First-principles data

Within r2SCAN, F substituting for C at the Si-core vacancy-type Frank partial dislocation in SiC (space group P6$_{3}$mc) (4H, 1/4[0001] Burgers vector, ⟨11-20⟩ line, (0001) fault, lowest core configuration found, one defect per 12.3 Å of dislocation line) (remark: this method missed its lab check in Si) is found to have a binding energy to the dislocation (positive if they attract, Fermi level at mid-gap, charge 0 at the core and +1 in the bulk) of 2.86 eV, a binding energy to the dislocation (positive if they attract, charge +1) of 2.72 eV, a binding energy to the dislocation (positive if they attract, charge 0) of 3.97 eV and a binding energy to the dislocation (positive if they attract, charge -1) of 4.83 eV.
Cd substituting for In at the In core of a 30° Shockley partial in InP (space group F$\bar{4}$3m) (Burgers vector 1/6⟨112⟩, line along ⟨110⟩, glide plane (111), core structure: glide set, with its core atoms paired along the line, one defect per 16.7 Å of line) was studied in r2SCAN (remark: this method missed its lab check in Si; includes the potential of a charged line, which depends on the cell), where its binding energy to the dislocation (positive if they attract, Fermi level 65% of the way up the gap, charge +1 at the core and -1 in the bulk) equals 0.65 eV and its binding energy to the dislocation (positive if they attract, charge -1) equals 0.02 eV.
S on As's site at the As core of the Frank partial of vacancy type in GaAs (space group F-43m) (Burgers vector 1/3⟨111⟩, line along ⟨110⟩, fault plane (111), lowest core structure found, one defect per 16.0 Å of line) was studied in r2SCAN (remark: this method missed its lab check in Si; the clean core has a lower form, which was corrected for; includes the potential of a charged line, which depends on the cell), where its binding energy to the dislocation (positive if they attract, charge +1) equals 0.84 eV.
Within HSE06 on r2SCAN geometries, As on Ga's site at the P core of the 90° Shockley partial in GaP (space group F-43m) (Burgers vector 1/6⟨112⟩, line along ⟨110⟩, glide plane (111), core structure: glide set, with the double-period reconstruction, one defect per 15.4 Å of line) (remark: the same calculation in r2SCAN missed its lab check in Si; includes the potential of a charged line, which depends on the cell) is found to have a binding energy to the dislocation (positive if they attract, Fermi level at mid-gap, charge -2 at the core and +1 in the bulk) of 1.55 eV.
Mo substituting for Ta at a ⟨100⟩ edge dislocation in Ta (space group Im$\bar{3}$m) (Burgers vector b = ⟨100⟩, ξ = ⟨011⟩, glide on (011), linear defect density of 1 per 9.3 Å) was studied in r2SCAN on PBEsol geometries (remark: this method missed its lab check), where its binding energy to the dislocation (positive if they attract) equals 0.17 eV.
Within HSE06 on r2SCAN geometries, V_O at the a-type TED in ZnO (space group P6$_{3}$mc) (Burgers vector 1/3⟨11-20⟩, line along [0001], glide plane (1-100), core structure: 8 ring, one defect per 10.4 Å of line) (remark: the same calculation in r2SCAN missed its lab check in Si) is found to have a binding energy to the dislocation (positive if they attract, Fermi level 0.21 eV above the valence band) of 2.02 eV and a binding energy to the dislocation (positive if they attract, Fermi level 2.45 eV above the valence band) of 1.39 eV.